Compound; Space group; Case; Method; Remark; Result
Pt2Ni5; C2/m; (001) surface, 17.0 Å film; PBEsol; -; "average nearest-neighbor distance 2.452 Å; film thickness (nucleus to nucleus) 15.90 Å; smallest interatomic separation 2.392 Å"
Sr2Pd2Bi3; C2/m, No. 12; (100) slab, slab thickness = 10.6 Å; r2SCAN; -; "average nearest-neighbor distance 2.850 Å; film thickness (nucleus to nucleus) 8.709 Å; smallest interatomic separation 2.755 Å"
SnSi6C; Cm; (010) surface, 3.6 Å film; r2SCAN; -; "average nearest-neighbor distance 2.070 Å; film thickness (nucleus to nucleus) 3.877 Å; smallest interatomic separation 1.789 Å"
Bi3Se3O; P63/m; (0001) surface, 9.0 Å film; r2SCAN; -; "average nearest-neighbor distance 2.509 Å; film thickness (nucleus to nucleus) 5.991 Å; smallest interatomic separation 2.218 Å"
FeCu8; I4/mmm; (110) surface, 10.7 Å film; r2SCAN; not the ground state; "average nearest-neighbor distance 2.508 Å; film thickness (nucleus to nucleus) 8.999 Å; smallest interatomic separation 2.495 Å"
Ga3BN2P2; P3m1; (11-20) surface, 6.7 Å film; r2SCAN; -; "average nearest-neighbor distance 1.848 Å; film thickness (nucleus to nucleus) 6.436 Å; smallest interatomic separation 1.404 Å"
Zr2WGe2; P4/mbm, No. 127; (100) slab, slab thickness = 10.2 Å; r2SCAN; -; "average nearest-neighbor distance 2.667 Å; film thickness (nucleus to nucleus) 9.091 Å; smallest interatomic separation 2.546 Å"
LaPdNiGe2; P4/nmm, No. 129; (100) slab, slab thickness = 4.2 Å; r2SCAN; -; "average nearest-neighbor distance 2.517 Å; film thickness (nucleus to nucleus) 2.372 Å; smallest interatomic separation 2.373 Å"
potassium hexafluoroosmate(V); R-3, No. 148; (11-20) slab, slab thickness = 11.3 Å; r2SCAN; -; "average nearest-neighbor distance 2.009 Å; film thickness (nucleus to nucleus) 10.42 Å; smallest interatomic separation 1.888 Å"
Ba2HgAsBi; Cmc2_1, No. 36; (110) slab, slab thickness = 9.2 Å; PBEsol; -; "average nearest-neighbor distance 2.882 Å; film thickness (nucleus to nucleus) 9.049 Å; smallest interatomic separation 2.607 Å"
ordered Mg0.2Hg0.8Se; I-4m2, No. 119; (100) slab, slab thickness = 4.3 Å; r2SCAN; -; "average nearest-neighbor distance 2.570 Å; film thickness (nucleus to nucleus) 2.964 Å; smallest interatomic separation 2.505 Å"
K2LiInAs2; Cmce; (110) surface, 9.9 Å film; HSE06; -; "average nearest-neighbor distance 2.842 Å; film thickness (nucleus to nucleus) 8.379 Å; smallest interatomic separation 2.501 Å"
TaNi5; C2/m; (100) surface, 7.6 Å film; r2SCAN; -; "average nearest-neighbor distance 2.462 Å; film thickness (nucleus to nucleus) 6.194 Å; smallest interatomic separation 2.449 Å"
FeRh5Ga4; P4/mmm, No. 123; (110) slab, slab thickness = 4.2 Å; r2SCAN; -; "average nearest-neighbor distance 2.557 Å; film thickness (nucleus to nucleus) 2.333 Å; smallest interatomic separation 2.499 Å"
CaAg2In; P6_3/mmc, No. 194; (10-10) slab, slab thickness = 12.3 Å; r2SCAN; -; "average nearest-neighbor distance 2.889 Å; film thickness (nucleus to nucleus) 10.87 Å; smallest interatomic separation 2.787 Å"
ordered In0.75Al0.25Sb; C2/m, No. 12; (100) slab, slab thickness = 14.0 Å; PBEsol; -; "average nearest-neighbor distance 2.908 Å; film thickness (nucleus to nucleus) 12.02 Å; smallest interatomic separation 2.734 Å"
Y2Cu2Ga; C2/c; (010) surface, 10.8 Å film; r2SCAN; -; "average nearest-neighbor distance 2.641 Å; film thickness (nucleus to nucleus) 9.590 Å; smallest interatomic separation 2.407 Å"
SrCuSn2; Cmcm; (001) surface, 6.8 Å film; PBEsol; -; "average nearest-neighbor distance 2.808 Å; film thickness (nucleus to nucleus) 5.079 Å; smallest interatomic separation 2.587 Å"
Cu2SnSSe2; Cmc2_1, No. 36; (110) slab, slab thickness = 17.6 Å; r2SCAN; -; "average nearest-neighbor distance 2.345 Å; film thickness (nucleus to nucleus) 16.12 Å; smallest interatomic separation 2.179 Å"
Co2AgAl; P3m1, No. 156; (11-20) slab, slab thickness = 8.1 Å; r2SCAN; -; "average nearest-neighbor distance 2.447 Å; film thickness (nucleus to nucleus) 7.295 Å; smallest interatomic separation 2.314 Å"
Ti5MoMn6; -; slab cut parallel to the (001) plane, approximately 12 Å thick, {110} in cubic notation, with hafnium replacing the outermost titanium; PBEsol; -; "average nearest-neighbor distance 2.514 Å; thickness d from the bottommost to the topmost atom 10.94 Å; substituent–host nearest-neighbor distance in the film 2.574 Å"
SrCa3Cu4; P3m1; (11-20) surface, 4.2 Å film; r2SCAN; -; "average nearest-neighbor distance 2.645 Å; film thickness (nucleus to nucleus) 2.136 Å; smallest interatomic separation 2.337 Å"
In3GaNAs3; Cm, No. 8; (010) slab, slab thickness = 8.1 Å; r2SCAN; -; "average nearest-neighbor distance 2.288 Å; film thickness (nucleus to nucleus) 7.250 Å; smallest interatomic separation 1.860 Å"
Mn3Sb; -; slab cut parallel to the (111) plane, thickness ~9 Å, Fe replacing the outermost Mn atoms; PBEsol; -; "average nearest-neighbor distance 2.514 Å; thickness d from the bottommost to the topmost atom 6.957 Å; substituent–host nearest-neighbor distance in the film 2.507 Å"
HgPbO3; R-3, No. 148; (11-20) slab, slab thickness = 8.7 Å; r2SCAN; -; "average nearest-neighbor distance 2.121 Å; film thickness (nucleus to nucleus) 8.131 Å; smallest interatomic separation 2.001 Å"
Y2Sb; P4/nmm; (100) surface, 4.4 Å film; r2SCAN; -; "average nearest-neighbor distance 3.096 Å; film thickness (nucleus to nucleus) 2.550 Å; smallest interatomic separation 3.035 Å"
CaIn3Bi2; C2/c, No. 15; (001) slab, slab thickness = 8.9 Å; PBEsol; -; "average nearest-neighbor distance 3.066 Å; film thickness (nucleus to nucleus) 7.182 Å; smallest interatomic separation 2.862 Å"
LaRhPdSbAs; -; slab cut parallel to the (100) plane, film thickness ~9 Å, plane indexed on the ordered lattice, Cu replacing the outermost Rh atoms; PBEsol; -; "average nearest-neighbor distance 2.657 Å; thickness d from the bottommost to the topmost atom 7.197 Å; substituent–host nearest-neighbor distance in the film 2.454 Å"
VCrFe; P4/nmm; (100) surface, 7.1 Å film; PBEsol; doubtful; "average nearest-neighbor distance 2.390 Å; film thickness (nucleus to nucleus) 5.605 Å; smallest interatomic separation 2.338 Å"
Ba2Rh; P-3m1, No. 164; (11-20) slab, slab thickness = 4.4 Å; r2SCAN; -; "average nearest-neighbor distance 2.841 Å; film thickness (nucleus to nucleus) 3.968 Å; smallest interatomic separation 2.709 Å"
La2Ni2Ga; C2/c, No. 15; (010) slab, slab thickness = 11.0 Å; r2SCAN; -; "average nearest-neighbor distance 2.607 Å; film thickness (nucleus to nucleus) 9.833 Å; smallest interatomic separation 2.332 Å"
ordered AlAs0.4Sb0.6; Cm, No. 8; (010) slab, slab thickness = 8.4 Å; HSE06; -; "average nearest-neighbor distance 2.524 Å; film thickness (nucleus to nucleus) 7.097 Å; smallest interatomic separation 2.426 Å"